{"formula": "C16H14BrNO2S2", "sg": "P-1", "xc": "r2SCAN+rVV10", "mean Bader charge (C) [e]": 0.14, "mean Bader charge (H) [e]": 0.07, "mean Bader charge (O) [e]": -1.15, "mean Bader charge (N) [e]": -1.29, "mean Bader charge (S) [e]": 0.19, "mean Bader charge (Br) [e]": -0.08}
{"formula": "Ti-Co-Pd compound Ti5Co6Pd", "sg": "Cmmm", "xc": "r²SCAN", "mean Bader charge (Ti) [e]": 1.33, "mean Bader charge (Co) [e]": -0.97, "mean Bader charge (Pd) [e]": -0.88}
{"formula": "Mg-In-Ga compound Mg4In5Ga", "sg": "P-1", "xc": "r²SCAN", "mean Bader charge (Mg) [e]": 1.43, "mean Bader charge (In) [e]": -0.96, "mean Bader charge (Ga) [e]": -0.93}
{"formula": "TlScP2S7", "sg": "C2", "xc": "r2SCAN+rVV10", "mean Bader charge (Tl) [e]": 0.75, "mean Bader charge (Sc) [e]": 1.87, "mean Bader charge (P) [e]": 1.65, "mean Bader charge (S) [e]": -0.84}
{"formula": "Ta-Fe-In compound Ta6FeIn", "sg": "Pm-3", "xc": "r²SCAN", "mean Bader charge (Ta) [e]": 0.24, "mean Bader charge (Fe) [e]": -0.65, "mean Bader charge (In) [e]": -0.81}
{"formula": "Al3Cu2FeZrHf2", "sg": "Amm2", "xc": "r²SCAN", "mean Bader charge (Hf) [e]": 1.43, "mean Bader charge (Zr) [e]": 1.44, "mean Bader charge (Fe) [e]": -2.98, "mean Bader charge (Cu) [e]": -2.21, "mean Bader charge (Al) [e]": 1.03}
{"formula": "Cr-Mn-Ni compound Cr3MnNi12", "sg": "P4/mmm", "xc": "r²SCAN", "mean Bader charge (Cr) [e]": 0.84, "mean Bader charge (Mn) [e]": 0.68, "mean Bader charge (Ni) [e]": -0.27}
{"formula": "mercury ruthenium fluoride (Hg3RuF6)", "sg": "P-31m", "xc": "r²SCAN", "mean Bader charge (Hg) [e]": 0.35, "mean Bader charge (Ru) [e]": 2.49, "mean Bader charge (F) [e]": -0.59}
{"formula": "Y-Au-Al compound Y5AuAl4", "sg": "P4/mmm", "xc": "r²SCAN", "mean Bader charge (Y) [e]": 1.44, "mean Bader charge (Au) [e]": -1.81, "mean Bader charge (Al) [e]": -1.34}
{"formula": "lanthanum iridium germanide (La3Ir7Ge2)", "sg": "R-3m", "xc": "r²SCAN", "mean Bader charge (La) [e]": 1.55, "mean Bader charge (Ir) [e]": -0.78, "mean Bader charge (Ge) [e]": 0.41}
{"formula": "C24H24FeN6O2Se2", "sg": "P-1", "xc": "r2SCAN+rVV10", "mean Bader charge (N) [e]": -1.37, "mean Bader charge (H) [e]": 0.11, "mean Bader charge (Fe) [e]": 1.52, "mean Bader charge (C) [e]": 0.27, "mean Bader charge (O) [e]": -1.21, "mean Bader charge (Se) [e]": 0.00}
{"formula": "Sr-Pd-Au-Sn compound Sr2PdAu4Sn3", "sg": "P-4m2", "xc": "r²SCAN", "mean Bader charge (Sr) [e]": 1.46, "mean Bader charge (Pd) [e]": -0.34, "mean Bader charge (Au) [e]": -0.91, "mean Bader charge (Sn) [e]": 0.35}